Computed values

Q: What does PBE give for ordered In₀.₅Al₀.₅Sb (Ima2, orthorhombic)?
A: The volume is 33 Å³ per atom.